CuCoF$_4$ [Cmmm]
functional: r2SCAN+U
calculated band gap: 0.50 eV

TeSe [P1]
functional: HSE06+SOC
electrical conductivity per relaxation time σ/τ of the undoped material in its most conductive direction at 600 K: 0.0018 ×10¹⁸ per Ω m s
electrical conductivity per relaxation time σ/τ of the undoped material in its most conductive direction at 900 K: 0.067 ×10¹⁸ per Ω m s
relaxation-time-normalized conductivity at 600 K (undoped, second-highest principal value): 0.00097 ×10¹⁸ per Ω m s
relaxation-time-normalized conductivity at 900 K (undoped, second-highest principal value): 0.034 ×10¹⁸ per Ω m s
undoped electrical conductivity normalised by relaxation time τ (third principal axis, 600 K): 0.00079 ×10¹⁸ per Ω m s
undoped electrical conductivity normalised by relaxation time τ (third principal axis, 900 K): 0.027 ×10¹⁸ per Ω m s